[r²SCAN] K2NiF4-type Ca2SiO4 (I4/mmm), at 4 GPa: effective mass of electrons = 0.61 mₑ
[r²SCAN] Hf1 O6 Pb2 Zr1 (Fm-3m): mass per unit volume = 9.090 g cm⁻³, average nearest-neighbor distance = 2.240 angstrom, a = 8.292 angstrom, avg. NN distance at the Zr site (6 neighbors) = 2.080 angstrom
[PBEsol+DMFT] MoVTe4 (P-3m1), +2% biaxial strain in the (0001) plane: largest lasting magnetic moment of any d shell in the paramagnetic regime = 0.844 Bohr magnetons, highest instantaneous on-site magnetic moment of the d electrons = 2.035 Bohr magnetons, m*/m_band = 1.827
[v2-sregTM] BaRh2Sn (P63/mmc): density of states N(E) averaged over approximately EF ± 0.2 eV = 0.675 states/eV per atom